Calculated properties

| Crystal | Symmetry | Case | Functional | Remark | Result |
|---|---|---|---|---|---|
| monoclinic MgB2SeS3 | Cm | +0.75% (100) biaxial strain | DFT (r2SCAN) | - | E_strained − E_unstrained 0.758 meV/atom; average of the two in-plane principal stresses (tension taken as positive) 0.883 GPa |
| GaCl3 | R-3 | at 3 GPa | rVV10 | without LO-TO splitting | top zone-centre optical mode 308 cm⁻¹ |
| rhombohedral CaMgBiI | R-3m | - | DD-RSH-CAM | - | computed E_gap 2.43 eV |
| trigonal CsAu3Se2 | P-3m1 | - | hybrid DFT (HSE06) | doubtful: two programs disagree under PBEsol | computed E_gap 2.99 eV |
| tetragonal LaRuIrGa2 | I-4m2 | - | DFT (r2SCAN) | - | ρab (phonon-limited, 300 K) 48.62 μΩ·cm; c-axis electron-phonon resistivity at room temperature 56.77 μΩ·cm; electron-phonon coupling strength λ 0.341; electron mean free path at room temperature 9.262 nm |
| tetragonal CaCuO2 | P4/mmm | -1.6% (110) biaxial strain | optB86b-vdW | - | volume per atom 11.4 Å3/atom |
| rhombohedral LiIrSSe | R3m | - | vdW-DF2 | - | softest optical mode frequency at q = 0 (negative if unstable) -85.64 cm⁻¹ |
| monoclinic NbP2 | C2/m | +1% (001) biaxial strain, out-of-plane dimension fixed | AM05 | - | computed E_gap 0.00 eV |
| Ag2AsS3 | Imm2 | -1.5% biaxial strain in the (100) plane | DFT (r2SCAN) | without LO-TO splitting | top zone-centre optical mode 374 cm⁻¹ |
| TaAl2 | P6222 | at 10 GPa | DFT-PBEsol | - | average DOS within approximately ±0.2 eV of the Fermi level 0.662 states/eV per atom |
| orthorhombic TiVIr2O8 | Immm | - | SevenNet-0 (machine-learned potential) | - | volume per atom 10.8 Å3/atom |
| orthorhombic GaAl2BP4 | Pmm2 | - | DFT-PBEsol | without LO-TO splitting | top zone-centre optical mode 649 cm⁻¹ |
| rhombohedral ordered Mg0.2Hg0.8S0.8Se0.2 | R3m | - | DFT-PBEsol | - | elastic stiffness coefficient c44 13.14 GPa; νH 0.376; longitudinal sound velocity vl (polycrystalline) 3.399 km/s; polycrystalline shear wave velocity 1.515 km/s; elastic Debye temperature θD 172.9 K |
| orthorhombic Ca2Zn2In | Immm | - | HSEsol | - | computed E_gap 0.00 eV |
| trigonal ordered GeS1.5Te0.5 | P3m1 | - | rVV10 | without LO-TO splitting | top zone-centre optical mode 357 cm⁻¹ |
| Ca2Rh3Co | R-3m | - | r²SCAN+rVV10 | - | ΔEf -0.31 eV atom⁻¹ |
| tetragonal AgIn2SbTe2 | I-4m2 | - | hybrid DFT (HSE06) | - | computed E_gap 0.48 eV |
| monoclinic YSc2In2N5 | Cm | +4.5% (001) biaxial strain | DFT-PBEsol | - | computed direct gap Eg,dir 1.368 eV |
| Zn2Ge2P3Sb | C2 | - | DFT-PBEsol | doubtful | mean electronic dielectric constant ε∞ 15.06; polarization-averaged long-wavelength refractive index 3.881 |
| tetragonal TiNbGa2 | P4/mmm | - | hybrid DFT (HSE06) | - | average DOS within approximately ±0.2 eV of the Fermi level 0.353 states/eV per atom; mean magnitude of the group velocity on the Fermi surface 6.746 10⁵ m/s |
| cubic TaRhCo4 | F-43m | - | PBEsol+SOC | - | average DOS within approximately ±0.2 eV of the Fermi level 1.619 states/eV per atom; maximum spin magnetic moment on a single atom 1.298 μ_B; magnitude of the largest atomic orbital magnetic moment 0.076 μ_B |
| hexagonal YNiGa | P-6m2 | - | rSCAN | - | average DOS within approximately ±0.2 eV of the Fermi level 0.730 states/eV per atom; mean magnitude of the group velocity on the Fermi surface 4.766 10⁵ m/s |
| rhombohedral RbGdIn2I6 | R3 | - | hybrid DFT (HSE06) | - | net magnetization 0.70 Bohr magnetons per atom |
| tetragonal CaMgCu | I4mm | - | DFT (r2SCAN) | - | mean magnitude of the group velocity on the Fermi surface 5.448 10⁵ m/s; orientationally averaged unscreened plasma frequency 5.345 eV; bare in-plane plasma frequency ωp,ab 5.563 eV; ħω_p,c 4.879 eV; product of resistivity and electron mean free path, averaged over directions 13.19 10⁻¹⁶ Ω m²; ab-plane ρ × λ 12.77 10⁻¹⁶ Ω m² |